At the r²SCAN+U level, Sm₂Co(SO₄)₂(TeO₃)₂ [P-1, #2] shows an elastic constant C24 of -0.6 GPa, an elastic constant C25 of -10.0 GPa, an elastic constant C26 of -2.2 GPa, an elastic constant C34 of 9.8 GPa, an elastic constant C35 of -4.6 GPa and an elastic constant C36 of 11.5 GPa.

According to r2SCAN meta-GGA, Ta₂Co₃Ru₃ [Pmmm, #47] has an elastic constant C11 of 348 GPa, an elastic constant C12 of 156 GPa, an elastic constant C13 of 183 GPa, an elastic constant C22 of 315 GPa, an elastic constant C23 of 193 GPa and an elastic constant C33 of 336 GPa.

According to r²SCAN+U, Ruddlesden-Popper K₃Ni₂F₇ has an elastic constant C11 of 132 GPa, an elastic constant C12 of 33.0 GPa, an elastic constant C13 of 33.8 GPa, an elastic constant C33 of 114 GPa, an elastic constant C44 of 22.2 GPa and an elastic constant C66 of 31.7 GPa.

According to r²SCAN+rVV10, Sn₆TeSe₂S₃ [C2/m, #12] has an elastic constant C46 of -5.3 GPa.